[r²SCAN+rVV10] orthorhombic Ba2MgAs2 in Ibam: c-axis hole effective mass = 0.31 m0, hole eff. mass (b direction) = 0.41 m0, hole mass along the a-axis = 1.0 m0
[r²SCAN] double perovskite Sr2YSbO6: mh at 16° to [001] = 7.0 m0, hole effective mass at 16° from the a* axis = 8.1 m0, hole eff. mass (b direction) = 8.2 m0
[r²SCAN+rVV10] orthorhombic K3OCl in Pnma: hole eff. mass (b direction) = 1.6 m0, hole mass along the a-axis = 3.5 m0, c-axis hole effective mass = 3.8 m0
[r²SCAN] monoclinic BaVO2(AsO4) in P2_1/c: hole eff. mass (b direction) = 1.8 m0, hole effective mass at 4° from the a* axis = 4.3 m0, mh at 4° to [001] = 29 m0